Calculated properties

Task: estimate the DFT (PBEsol) result for hexagonal InZnTi4N2 (No. 187) (uniaxially strained by -3% along [1-100]).
Answer: softest optical mode frequency at q = 0 (negative if unstable) 78.10 cm^-1

Q: What does DFT-LDA give for trigonal Ca2PH (No. 164)?
A: The softest optical mode frequency at q = 0 (negative if unstable) is -411.2 cm^-1.

Q: What does DFT (PBEsol) give for monoclinic SnLi2I4 (No. 12)?
A: The softest optical mode frequency at q = 0 (negative if unstable) is 14.63 cm^-1, the mean clamped-ion dielectric constant is 5.257 and the long-wavelength index of refraction (isotropic average) is 2.293.

Task: estimate the DFT (PBEsol) result for monoclinic HgAu2SiS3Te (No. 8) ((001) biaxial strain, ε = +2.25%).
Answer: softest optical mode frequency at q = 0 (negative if unstable) 17.55 cm^-1

Q: What does DFT (PBEsol) give for orthorhombic ordered K0.75Rb0.25Br (No. 65) (constrained to the K3RbCl4 lattice)?
A: The softest optical mode frequency at q = 0 (negative if unstable) is 28.17 cm^-1, the mean clamped-ion dielectric constant is 2.804 and the long-wavelength index of refraction (isotropic average) is 1.675.

Q: What does DFT (PBEsol) give for cubic CuFe4Cr (No. 216) (remark: doubtful)?
A: The softest optical mode frequency at q = 0 (negative if unstable) is 101.2 cm^-1.

Task: estimate the PET-MAD-S 1.6 (machine-learned potential) result for trigonal Zn4HgMg3Te8 (No. 156).
Answer: softest optical mode frequency at q = 0 (negative if unstable) 14.05 cm^-1, average κ_L at 300 K 4.007 W m-1 K-1, lattice thermal conductivity perpendicular to the c axis at 300 K 4.966 W m-1 K-1, lattice thermal conductivity in the c direction at 300 K 2.090 W m-1 K-1 and Tr(κ_L)/3 at 300 K with zero isotopic mass variance 4.140 W m-1 K-1

Task: estimate the DFT-LDA result for trigonal Ba3STe2 (No. 164).
Answer: softest optical mode frequency at q = 0 (negative if unstable) 59.04 cm^-1

Q: What does DFT (PBEsol) give for trigonal In3PSb2 (No. 156)?
A: The softest optical mode frequency at q = 0 (negative if unstable) is 29.66 cm^-1.

Q: What does HISS give for hexagonal ordered Ba0.5Ca0.5Se (No. 194)?
A: The softest optical mode frequency at q = 0 (negative if unstable) is 52.69 cm^-1.

Q: What does HSE06 hybrid DFT give for MoPtAl2 (P4/mmm) (-1% biaxial strain in the (001) plane)?
A: The softest optical mode frequency at q = 0 (negative if unstable) is 98.60 cm^-1.

Task: estimate the r2SCAN meta-GGA result for cubic potassium tantalate (relaxed from Pm-3m).
Answer: softest optical mode frequency at q = 0 (negative if unstable) -26.55 cm^-1

Task: estimate the DFT (PBEsol) result for tetragonal RuNiCaSi2 (No. 119).
Answer: softest optical mode frequency at q = 0 (negative if unstable) 194.2 cm^-1

Q: What does r2SCAN meta-GGA give for trigonal PbCs2F6 (No. 164) (under 1.5 GPa pressure)?
A: The softest optical mode frequency at q = 0 (negative if unstable) is 68.00 cm^-1, the mean clamped-ion dielectric constant is 2.423, the long-wavelength index of refraction (isotropic average) is 1.556 and the Δn (n_e − n_o) is -0.025.

Task: estimate the optB88-vdW result for WPt2SSe5 (P3m1).
Answer: softest optical mode frequency at q = 0 (negative if unstable) 21.47 cm^-1

Q: What does DFT (PBEsol) give for GaY2ScN4 (Cm)?
A: The softest optical mode frequency at q = 0 (negative if unstable) is 65.70 cm^-1.